Relaxed structures from a DFT study of Sb on Si's site next to Zn on Si's site in Si (Fd-3m)

They can include metastable forms and reference structures, such as a clean host or a free molecule. Learned potentials proposed many of the starting structures, and made any amorphous part.

A periodic cell (SbSi254Zn, charge -1), relaxed in DD-r2SCAN (8.5% exact exchange):
256
Lattice="-10.8755 10.8755 10.8755 10.8755 -10.8755 10.8755 10.8755 10.8755 -10.8755" pbc="T T T"
Si 9.516 9.517 -9.515
Si 6.795 9.515 -6.796
Si 9.507 12.235 -6.797
Si 12.137 9.441 -6.699
Si 16.307 5.422 -5.424
Si 13.608 8.124 -5.424
Si 8.153 8.154 -5.437
Si 5.437 10.875 -5.437
Si 10.838 10.88 -5.4
Si 6.795 6.796 -4.079
Si 12.236 6.784 -4.067
Si 4.077 9.516 -4.078
Si 9.491 9.513 -4.054
Si 6.793 12.236 -4.075
Si 5.432 2.733 -2.734
Si 10.876 2.717 -2.718
Si 8.156 5.437 -2.719
Si 13.596 5.426 -2.711
Si 5.436 8.156 -2.718
Si 10.875 8.154 -2.716
Si 2.719 10.877 -2.718
Si 8.141 10.876 -2.703
Si 5.437 13.598 -2.718
Si 14.952 1.353 -1.354
Si 6.8 4.075 -1.362
Si 12.236 4.074 -1.355
Si 17.671 4.078 -1.36
Si 4.078 6.795 -1.359
Si 9.516 6.796 -1.358
Si 1.365 9.517 -1.354
Si 12.234 9.515 -1.358
Si 4.077 12.238 -1.359
Si 9.512 12.236 -1.356
Si 4.048 17.656 -1.376
Si 6.787 9.515 -1.35
Si 10.87 -0.001 0
Si 16.313 -0.004 0.002
Si 2.732 2.732 -0.032
Si 8.172 2.733 0.006
Si 13.593 2.714 0.004
Si 19.029 2.719 -0.002
Si 5.44 5.434 -0.002
Si 10.885 5.445 0.002
Si 2.722 8.156 0.002
Si 8.155 8.156 0.002
Si 0.004 10.876 0.004
Si 5.433 10.879 0.004
Si 2.72 13.6 0
Si 2.699 19.001 -0.03
Si 6.81 1.36 1.329
Si 1.261 1.457 1.285
Si 1.358 17.659 1.329
Si 14.953 -1.36 1.36
Si 12.231 1.356 1.359
Si 17.671 1.36 1.359
Si 4.077 4.077 1.36
Si 9.529 4.089 1.356
Si 14.952 4.078 1.36
Si 1.358 6.798 1.359
Si 6.797 6.795 1.359
Si 12.241 6.802 1.361
Si -1.36 9.517 1.36
Si 4.078 9.517 1.36
Si 9.516 9.516 1.361
Si 1.362 12.238 1.359
Si 6.796 12.238 1.361
Si 4.08 14.962 1.358
Si 10.87 -2.719 2.718
Si 16.313 -2.717 2.716
Sb 2.767 -0.049 2.671
Si 8.145 -0.003 2.716
Si 13.592 -0.004 2.715
Si 19.028 -0.002 2.717
Si 5.469 2.732 2.705
Si 10.874 2.718 2.719
Si 16.312 2.719 2.719
Si -0.038 2.756 2.724
Si 2.72 5.441 2.717
Si 8.167 5.445 2.717
Si 13.595 5.438 2.721
Si -0.001 8.157 2.719
Si 5.436 8.156 2.716
Si 10.879 8.16 2.72
Si -2.72 10.874 2.721
Si 2.722 10.878 2.715
Si 8.156 10.877 2.718
Si 0 13.596 2.719
Si 5.437 13.6 2.718
Si 2.721 16.325 2.716
Si -0.014 19 2.705
Si 14.952 -4.073 4.072
Si 6.81 -1.391 4.08
Si 12.231 -1.36 4.076
Si 9.511 1.353 4.072
Si 14.952 1.352 4.071
Si 1.358 4.087 4.079
Si 6.81 4.089 4.077
Si 12.234 4.075 4.077
Si -1.363 6.801 4.079
Si 4.079 6.798 4.079
Si 9.52 6.801 4.077
Si -4.079 9.517 4.082
Si 1.367 9.517 4.071
Si 6.791 9.517 4.072
Si -1.357 12.235 4.077
Si 4.078 12.238 4.076
Si 1.366 14.958 4.072
Si -1.371 17.659 4.077
Si 4.153 1.457 4.176
Si 10.876 -5.437 5.436
Si 13.593 -2.715 5.434
Si 10.874 0 5.437
Si -2.723 2.722 5.441
Si 8.161 2.717 5.437
Si 13.594 2.707 5.426
Si -5.438 5.439 5.442
Si -0.003 5.441 5.441
Si 5.44 5.44 5.438
Si 10.877 5.438 5.437
Si -2.72 8.157 5.442
Si 2.718 8.157 5.438
Si 8.149 8.158 5.428
Si -5.438 10.874 5.443
Si 0.011 10.875 5.426
Si 5.433 10.876 5.434
Si -2.72 13.592 5.437
Si 2.718 13.596 5.437
Si 8.155 13.593 5.436
Si 0.001 16.309 5.437
Si 8.172 -2.714 5.452
Si 5.469 -0.014 5.451
Si 2.713 2.756 5.475
Si 6.8 -4.081 6.794
Si 12.236 -4.074 6.793
Si 4.077 -1.359 6.797
Si 9.529 -1.363 6.808
Si 1.358 1.36 6.806
Si 6.81 1.358 6.809
Si 12.234 1.357 6.795
Si -1.364 4.082 6.801
Si 4.08 4.103 6.822
Si 9.517 4.077 6.797
Si 14.951 4.061 6.78
Si -4.086 6.804 6.806
Si 1.358 6.801 6.801
Si 6.797 6.799 6.797
Si 12.234 6.793 6.799
Si -6.796 9.514 6.806
Si -1.343 9.519 6.78
Si 4.078 9.517 6.797
Si 9.505 9.512 6.784
Si -4.075 12.235 6.799
Si 1.361 12.235 6.795
Si 6.793 12.234 6.793
Si 4.082 14.94 6.808
Si -1.359 14.952 6.797
Si 13.596 -5.431 8.146
Si 13.602 5.416 8.135
Si 10.861 8.162 8.141
Si -2.698 10.867 8.135
Si 8.149 10.873 8.146
Si 8.156 -5.438 8.157
Si 5.44 -2.721 8.154
Si 10.885 -2.718 8.164
Si 2.72 -0.002 8.16
Si 8.167 -0.003 8.164
Si -0.003 2.721 8.16
Si 5.44 2.719 8.16
Si 10.877 2.717 8.158
Si -2.723 5.442 8.161
Si 8.156 5.437 8.157
Si 2.718 5.453 8.172
Si -5.441 8.159 8.175
Si -0.004 8.157 8.158
Si 5.438 8.158 8.158
Si -8.154 10.872 8.168
Si 2.717 10.874 8.157
Si 5.436 13.584 8.164
Si 12.235 -6.786 9.503
Si 4.078 -4.078 9.515
Si 9.516 -4.077 9.516
Si 6.797 -1.36 9.515
Si 4.079 1.36 9.518
Si 9.52 1.358 9.52
Si -4.086 4.087 9.524
Si 1.358 4.082 9.52
Si 6.797 4.078 9.518
Si 12.234 4.079 9.513
Si -1.369 6.804 9.524
Si 4.079 6.807 9.526
Si 9.519 6.794 9.513
Si -4.062 9.546 9.5
Si 1.356 9.517 9.517
Si 6.798 9.516 9.516
Si 12.233 9.485 9.503
Si -6.767 12.236 9.503
Si -1.361 12.235 9.513
Si 9.504 12.234 9.503
Si -5.408 10.894 10.845
Si 10.861 10.862 10.844
Si 5.436 -5.437 10.875
Si 10.875 -5.435 10.873
Si 2.722 -2.717 10.876
Si 8.155 -2.718 10.875
Si -0.001 0 10.876
Si 5.436 -0.004 10.876
Si -2.72 2.722 10.876
Si 2.718 2.719 10.876
Si 8.149 2.709 10.877
Si -0.004 5.439 10.876
Si 5.438 5.438 10.877
Si 10.861 5.422 10.881
Si -5.441 5.456 10.878
Si -2.738 8.159 10.879
Si 2.715 8.16 10.88
Si 8.159 8.154 10.873
Zn -6.628 9.346 12.066
Si 9.491 -6.773 12.233
Si 6.787 -4.069 12.234
Si 4.078 -1.36 12.236
Si 1.367 1.352 12.236
Si 6.791 1.353 12.236
Si -1.343 4.061 12.238
Si 4.078 4.078 12.236
Si 9.505 4.064 12.231
Si 1.356 6.797 12.236
Si 6.798 6.797 12.235
Si -1.368 9.514 12.233
Si -4.062 6.78 12.265
Si 8.141 -5.423 13.595
Si 5.433 -2.715 13.598
Si 2.722 -0.004 13.597
Si 0.011 2.707 13.594
Si 5.433 2.714 13.595
Si -2.698 5.416 13.587
Si 2.717 5.438 13.594
Si 8.149 5.426 13.592
Si -5.408 8.126 13.614
Si 6.793 -6.794 14.955
Si 4.077 -4.078 14.957
Si 1.362 -1.36 14.957
Si -1.357 1.357 14.955
Si 4.078 1.356 14.957
Si -4.075 4.079 14.954
Si 1.361 4.075 14.955
Si 6.792 4.074 14.953
Si -6.767 6.784 14.955
Si -1.361 6.793 14.954
Si 2.72 -2.719 16.319
Si 0 0 16.315
Si 2.718 2.718 16.315
Si 5.436 5.445 16.303
Si 1.366 1.353 17.678
Si -1.359 4.077 17.671
Si 4.082 4.089 17.659
Si 0.001 2.717 19.028

A periodic cell (SbSi254Zn, net moment 1 μB), relaxed in r2SCAN:
256
Lattice="-10.8885 10.8885 10.8885 10.8885 -10.8885 10.8885 10.8885 10.8885 -10.8885" pbc="T T T"
Si 10.9 8.175 -8.139
Si 9.523 6.804 -6.805
Si 6.804 9.525 -6.803
Si 9.503 12.239 -6.772
Si 12.23 9.512 -6.719
Si 10.889 5.446 -5.441
Si 13.588 8.14 -5.413
Si 8.164 8.166 -5.44
Si 5.443 10.889 -5.443
Si 10.862 10.869 -5.409
Si 8.148 13.613 -5.427
Si 9.529 4.083 -4.084
Si 14.97 4.086 -4.085
Si 6.803 6.805 -4.082
Si 12.252 6.779 -4.053
Si 4.082 9.529 -4.083
Si 9.5 9.528 -4.055
Si 6.793 12.248 -4.07
Si 4.082 14.969 -4.084
Si 10.89 2.722 -2.722
Si 8.169 5.445 -2.723
Si 13.609 5.426 -2.702
Si 5.443 8.169 -2.721
Si 10.885 8.163 -2.718
Si 2.722 10.89 -2.721
Si 8.147 10.887 -2.701
Si 5.437 13.611 -2.715
Si 2.723 16.33 -2.724
Si 14.969 1.361 -1.363
Si 6.81 4.082 -1.362
Si 17.686 4.087 -1.365
Si 4.083 6.808 -1.363
Si 9.527 6.805 -1.357
Si 14.97 6.803 -1.359
Si 1.361 9.528 -1.36
Si 12.247 9.526 -1.36
Si 9.523 12.249 -1.357
Si 4.078 12.251 -1.356
Si 1.361 14.978 -1.357
Si 6.804 14.971 -1.359
Si 1.376 20.392 -1.375
Si 12.249 4.071 -1.349
Si 6.793 9.528 -1.347
Si 2.798 2.825 -0.112
Si 10.888 0 0.001
Si 8.171 2.721 -0.001
Si 13.61 2.715 0.007
Si 19.039 2.723 -0.002
Si 10.889 5.443 0.002
Si 16.328 5.446 0.002
Si 5.459 5.457 -0.003
Si 2.723 8.168 0
Si 8.169 8.171 0.002
Si 0.004 10.888 0.005
Si 5.436 10.89 0.008
Si 2.721 13.614 0.003
Si 0.008 16.344 0.008
Si 14.971 -1.362 1.361
Sb 1.402 1.33 1.403
Si 6.813 1.354 1.353
Si 12.249 1.358 1.364
Si 17.685 1.36 1.361
Si 4.106 4.102 1.365
Si 9.53 4.082 1.361
Si 14.969 4.083 1.362
Si 1.36 6.81 1.361
Si 6.813 6.813 1.363
Si 12.25 6.805 1.361
Si -1.361 9.528 1.362
Si 4.08 9.528 1.365
Si 9.529 9.53 1.362
Si 1.361 12.253 1.362
Si 6.803 12.251 1.363
Si -1.358 14.978 1.362
Si 4.082 14.977 1.362
Si 1.371 17.714 1.372
Si -1.376 20.392 1.377
Si 10.888 -2.722 2.722
Si 16.331 -2.722 2.721
Si 8.167 -0.004 2.723
Si 13.61 0 2.721
Si 19.048 0.003 2.722
Si 5.446 2.706 2.719
Si 10.888 2.72 2.722
Si 16.329 2.723 2.724
Si 2.719 5.446 2.719
Si 8.17 5.444 2.72
Si 13.609 5.445 2.723
Si -0.001 8.168 2.724
Si 5.443 8.165 2.722
Si 10.889 8.167 2.721
Si -2.722 10.89 2.723
Si 2.72 10.89 2.72
Si 8.164 10.889 2.722
Si 0.002 13.614 2.721
Si 5.442 13.614 2.721
Si -2.726 16.329 2.724
Si 2.725 16.34 2.726
Si -0.114 2.825 2.799
Zn 2.857 -0.2 2.858
Si 4.082 -4.068 4.082
Si 14.971 -4.082 4.082
Si 6.809 -1.371 4.08
Si 12.248 -1.357 4.079
Si 4.141 1.376 4.141
Si 9.528 1.358 4.082
Si 14.971 1.359 4.084
Si 1.364 4.102 4.107
Si 6.809 4.082 4.08
Si 12.25 4.08 4.081
Si 17.687 4.085 4.086
Si -1.364 6.808 4.084
Si 4.082 6.804 4.083
Si 9.529 6.805 4.083
Si -4.084 9.529 4.083
Si 1.364 9.528 4.08
Si 6.803 9.528 4.082
Si -1.356 12.251 4.079
Si 4.077 12.253 4.078
Si 1.361 14.977 4.083
Si 5.439 -5.437 5.44
Si 10.89 -5.443 5.441
Si 16.333 -5.443 5.441
Si 8.169 -2.723 5.445
Si 13.612 -2.712 5.435
Si 10.889 0.001 5.446
Si 2.718 2.705 5.446
Si 8.164 2.716 5.443
Si 13.609 2.72 5.444
Si 5.44 5.435 5.44
Si 10.887 5.439 5.44
Si 16.329 5.446 5.445
Si -2.722 8.169 5.444
Si 2.721 8.166 5.444
Si 8.163 8.163 5.441
Si -5.444 10.889 5.444
Si 0.008 10.89 5.437
Si 5.433 10.888 5.434
Si 10.885 10.887 5.441
Si -2.716 13.611 5.438
Si 2.721 13.614 5.443
Si 8.161 13.611 5.44
Si 5.465 -0.011 5.465
Si -0.004 5.457 5.459
Si 6.803 -4.082 6.804
Si 12.248 -4.067 6.789
Si 4.079 -1.371 6.809
Si 9.529 -1.362 6.807
Si 1.352 1.354 6.813
Si 6.824 1.355 6.824
Si 12.249 1.362 6.807
Si -1.363 4.082 6.811
Si 4.079 4.082 6.81
Si 9.527 4.081 6.805
Si -4.083 6.805 6.804
Si 1.362 6.813 6.814
Si 6.803 6.801 6.804
Si 12.251 6.796 6.799
Si -6.804 9.525 6.805
Si -1.348 9.528 6.794
Si 4.081 9.528 6.804
Si 9.525 9.525 6.802
Si -4.071 12.248 6.794
Si 1.362 12.251 6.803
Si 6.788 12.252 6.788
Si 13.613 -5.419 8.139
Si -2.702 10.887 8.148
Si 8.138 10.885 8.139
Si -5.428 13.613 8.149
Si 8.164 -5.443 8.164
Si 5.444 -2.723 8.17
Si 10.89 -2.72 8.166
Si 2.722 -0.004 8.168
Si 8.18 -0.004 8.18
Si -0.002 2.721 8.172
Si 5.442 2.716 8.165
Si 10.889 2.724 8.17
Si -2.724 5.445 8.169
Si 2.719 5.444 8.171
Si 8.165 5.441 8.165
Si -5.441 8.166 8.166
Si 0.001 8.171 8.17
Si 5.44 8.163 8.164
Si 10.888 8.154 8.155
Si 2.721 10.889 8.165
Si 5.439 13.611 8.162
Si 12.239 -6.765 9.483
Si 9.524 -4.079 9.525
Si 6.806 -1.362 9.53
Si 4.082 1.358 9.529
Si 9.535 1.363 9.536
Si 1.36 4.082 9.531
Si 6.804 4.081 9.528
Si -6.805 6.805 9.524
Si -1.358 6.805 9.528
Si 4.082 6.805 9.53
Si 9.529 6.803 9.53
Si -4.055 9.528 9.501
Si 1.362 9.53 9.529
Si 6.801 9.525 9.526
Si -6.773 12.239 9.504
Si -1.358 12.249 9.524
Si 9.485 12.26 9.486
Si 10.782 10.815 10.783
Si 10.886 -5.436 10.887
Si 2.721 -2.722 10.889
Si 8.165 -2.72 10.891
Si 0 0 10.889
Si 5.445 0.001 10.889
Si -2.723 2.722 10.891
Si 2.722 2.72 10.889
Si 8.169 2.724 10.89
Si -5.442 5.446 10.89
Si 0.001 5.443 10.89
Si 5.439 5.438 10.888
Si -8.14 8.175 10.901
Si -2.719 8.163 10.886
Si 2.72 8.166 10.889
Si 8.154 8.154 10.889
Si -5.41 10.869 10.864
Si 5.44 10.887 10.886
Si 9.482 -6.765 12.24
Si 6.788 -4.067 12.249
Si 4.079 -1.357 12.249
Si 1.363 1.357 12.249
Si -6.72 9.512 12.231
Si -1.36 9.526 12.248
Si 6.807 1.362 12.25
Si -1.349 4.071 12.25
Si 4.08 4.08 12.251
Si -4.054 6.779 12.252
Si 1.361 6.805 12.251
Si 6.798 6.796 12.251
Si 8.138 -5.418 13.614
Si 5.434 -2.712 13.612
Si 2.721 0 13.61
Si 0.007 2.715 13.611
Si 5.443 2.72 13.61
Si -2.703 5.426 13.61
Si 2.722 5.444 13.61
Si -5.413 8.14 13.589
Si 4.081 -4.082 14.972
Si 1.36 -1.362 14.972
Si -1.363 1.361 14.97
Si 4.083 1.359 14.971
Si -4.085 4.086 14.971
Si 1.361 4.083 14.97
Si 6.803 4.08 14.971
Si -1.359 6.803 14.971
Si 2.72 -2.722 16.333
Si 2.723 2.723 16.33
Si 1.36 1.36 17.686
Si -1.366 4.087 17.687
Si 4.085 4.084 17.688
Si 2.721 0.003 19.049
Si -0.003 2.723 19.041

A periodic cell (SbSi254Zn, charge -1), relaxed in r2SCAN:
256
Lattice="-10.8885 10.8885 10.8885 10.8885 -10.8885 10.8885 10.8885 10.8885 -10.8885" pbc="T T T"
Si 9.528 9.528 -9.526
Si 6.803 9.526 -6.804
Si 9.518 12.25 -6.805
Si 12.151 9.451 -6.707
Si 16.327 5.429 -5.43
Si 13.623 8.134 -5.43
Si 8.163 8.164 -5.444
Si 5.443 10.888 -5.444
Si 10.851 10.893 -5.407
Si 6.803 6.804 -4.083
Si 12.25 6.792 -4.071
Si 4.082 9.527 -4.083
Si 9.502 9.525 -4.059
Si 6.801 12.25 -4.08
Si 5.438 2.735 -2.737
Si 10.889 2.72 -2.721
Si 8.166 5.444 -2.722
Si 13.613 5.433 -2.714
Si 5.442 8.166 -2.721
Si 10.888 8.164 -2.719
Si 2.722 10.89 -2.722
Si 8.15 10.889 -2.707
Si 5.444 13.614 -2.721
Si 14.97 1.355 -1.356
Si 6.808 4.079 -1.364
Si 12.25 4.079 -1.357
Si 17.691 4.083 -1.362
Si 4.083 6.804 -1.361
Si 9.527 6.804 -1.359
Si 1.367 9.528 -1.356
Si 6.795 9.527 -1.351
Si 12.248 9.526 -1.359
Si 4.082 12.253 -1.36
Si 9.523 12.25 -1.357
Si 4.053 17.677 -1.377
Si 10.882 -0.001 0
Si 16.332 -0.004 0.002
Si 2.735 2.736 -0.032
Si 8.181 2.736 0.006
Si 13.609 2.718 0.004
Si 19.052 2.722 -0.002
Si 5.446 5.441 -0.002
Si 10.898 5.452 0.002
Si 2.725 8.166 0.002
Si 8.165 8.166 0.002
Si 0.004 10.889 0.004
Si 5.44 10.892 0.004
Si 2.723 13.616 0
Si 2.704 19.025 -0.029
Si 6.817 1.361 1.331
Si 1.263 1.459 1.286
Si 1.36 17.681 1.331
Si 14.97 -1.361 1.361
Si 12.246 1.358 1.361
Si 17.692 1.362 1.36
Si 4.082 4.082 1.362
Si 9.541 4.094 1.357
Si 14.97 4.083 1.361
Si 1.36 6.807 1.361
Si 6.805 6.804 1.361
Si 12.255 6.81 1.362
Si -1.362 9.528 1.361
Si 4.083 9.528 1.361
Si 9.527 9.527 1.362
Si 1.363 12.253 1.361
Si 6.804 12.253 1.362
Si 4.085 14.98 1.359
Si 10.882 -2.722 2.721
Si 16.332 -2.721 2.719
Sb 2.774 -0.053 2.67
Si 8.154 -0.003 2.719
Si 13.608 -0.004 2.719
Si 19.051 -0.002 2.721
Si 5.476 2.736 2.709
Si 10.887 2.721 2.722
Si 16.331 2.722 2.722
Si -0.038 2.759 2.727
Si 2.723 5.447 2.721
Si 13.611 5.444 2.724
Si 8.177 5.452 2.72
Si -0.001 8.167 2.722
Si 5.442 8.166 2.719
Si 10.892 8.17 2.723
Si -2.723 10.887 2.724
Si 2.725 10.891 2.719
Si 8.165 10.89 2.721
Si 0 13.612 2.722
Si 5.444 13.616 2.721
Si 2.725 16.344 2.719
Si -0.014 19.022 2.709
Si 14.97 -4.078 4.077
Si 6.817 -1.392 4.084
Si 12.246 -1.362 4.08
Si 9.522 1.354 4.077
Si 14.97 1.353 4.076
Si 1.36 4.092 4.084
Si 6.818 4.095 4.082
Si 12.248 4.08 4.081
Si -1.365 6.809 4.084
Si 4.083 6.807 4.084
Si 9.531 6.809 4.082
Si -4.084 9.528 4.087
Si 1.368 9.528 4.076
Si 6.8 9.528 4.077
Si -1.359 12.25 4.081
Si 4.083 12.253 4.08
Si 1.367 14.976 4.077
Si -1.373 17.68 4.082
Si 4.158 1.459 4.181
Si 10.889 -5.444 5.442
Si 13.609 -2.718 5.44
Si 10.887 0 5.444
Si -2.726 2.725 5.447
Si 8.17 2.721 5.443
Si 13.611 2.71 5.433
Si -5.445 5.445 5.448
Si -0.003 5.448 5.447
Si 5.446 5.447 5.445
Si 10.89 5.445 5.443
Si -2.724 8.166 5.448
Si 2.722 8.167 5.445
Si 8.158 8.168 5.434
Si -5.445 10.887 5.45
Si 0.011 10.888 5.433
Si 5.44 10.889 5.44
Si -2.723 13.608 5.443
Si 2.722 13.612 5.444
Si 8.165 13.609 5.442
Si 0.001 16.328 5.443
Si 8.181 -2.717 5.458
Si 5.476 -0.014 5.458
Si 2.717 2.759 5.481
Si 6.808 -4.086 6.802
Si 12.25 -4.079 6.801
Si 4.082 -1.36 6.805
Si 9.541 -1.365 6.816
Si 1.36 1.361 6.814
Si 6.818 1.36 6.817
Si 12.248 1.359 6.803
Si -1.365 4.087 6.809
Si 4.085 4.107 6.83
Si 9.529 4.082 6.805
Si 14.968 4.066 6.788
Si -4.091 6.812 6.814
Si 1.36 6.809 6.809
Si 6.805 6.807 6.805
Si 12.249 6.802 6.807
Si -6.804 9.525 6.814
Si -1.344 9.53 6.788
Si 4.083 9.528 6.806
Si 9.516 9.523 6.792
Si -4.08 12.25 6.807
Si 6.801 12.248 6.801
Si 1.362 12.25 6.803
Si -1.361 14.97 6.805
Si 4.087 14.958 6.816
Si 13.618 5.422 8.145
Si -2.701 10.88 8.145
Si 8.166 -5.445 8.166
Si 13.613 -5.437 8.155
Si 5.446 -2.725 8.163
Si 10.898 -2.721 8.174
Si 2.723 -0.002 8.17
Si 8.177 -0.003 8.174
Si -0.003 2.725 8.17
Si 5.446 2.722 8.169
Si 10.89 2.721 8.167
Si -2.727 5.448 8.171
Si 8.166 5.444 8.166
Si 2.721 5.459 8.182
Si -5.447 8.169 8.185
Si -0.004 8.166 8.167
Si 5.444 8.168 8.167
Si 10.874 8.172 8.151
Si -8.164 10.885 8.178
Si 2.72 10.887 8.167
Si 8.158 10.886 8.155
Si 5.442 13.6 8.174
Si 12.25 -6.794 9.514
Si 4.083 -4.083 9.526
Si 9.527 -4.082 9.527
Si 6.805 -1.362 9.526
Si 4.083 1.362 9.529
Si 9.531 1.36 9.532
Si -4.091 4.091 9.535
Si 1.36 4.086 9.531
Si 6.805 4.083 9.529
Si 12.249 4.084 9.524
Si -1.37 6.812 9.535
Si 4.083 6.815 9.537
Si 9.53 6.802 9.525
Si 1.357 9.528 9.528
Si 6.806 9.527 9.528
Si 12.248 9.496 9.515
Si -4.067 9.557 9.511
Si -6.775 12.25 9.515
Si -1.363 12.25 9.524
Si 9.515 12.248 9.514
Si 5.442 -5.444 10.888
Si 10.888 -5.442 10.886
Si 2.725 -2.721 10.889
Si 8.165 -2.721 10.888
Si -0.001 0 10.889
Si 5.442 -0.004 10.889
Si -2.724 2.726 10.889
Si 2.722 2.722 10.889
Si 8.158 2.712 10.89
Si -0.004 5.445 10.889
Si 5.444 5.445 10.89
Si 10.874 5.429 10.894
Si -5.448 5.462 10.891
Si -2.741 8.169 10.891
Si 2.718 8.17 10.893
Si 8.169 8.164 10.886
Si -5.415 10.906 10.859
Si 10.874 10.875 10.856
Zn -6.633 9.355 12.077
Si 9.502 -6.781 12.247
Si 6.795 -4.074 12.249
Si 9.516 4.069 12.246
Si 6.806 6.805 12.249
Si -1.37 9.525 12.248
Si 4.083 -1.361 12.251
Si 1.368 1.353 12.251
Si 6.8 1.355 12.251
Si -1.344 4.066 12.253
Si 4.083 4.083 12.251
Si -4.067 6.788 12.279
Si 1.357 6.805 12.251
Si 8.151 -5.429 13.611
Si 5.44 -2.718 13.614
Si 2.725 -0.004 13.613
Si 0.011 2.71 13.61
Si 5.44 2.718 13.612
Si -2.701 5.422 13.603
Si 2.72 5.444 13.61
Si 8.158 5.433 13.608
Si -5.415 8.137 13.628
Si 6.801 -6.802 14.973
Si 4.082 -4.083 14.975
Si 1.363 -1.362 14.975
Si -1.359 1.359 14.973
Si 4.083 1.358 14.975
Si -4.08 4.084 14.972
Si 1.362 4.08 14.973
Si 6.8 4.079 14.971
Si -6.775 6.793 14.972
Si -1.363 6.802 14.972
Si 2.723 -2.722 16.338
Si 0 0 16.334
Si 2.722 2.721 16.334
Si 5.442 5.452 16.323
Si 1.367 1.354 17.699
Si -1.361 4.082 17.692
Si 4.087 4.094 17.68
Si 0.001 2.721 19.051
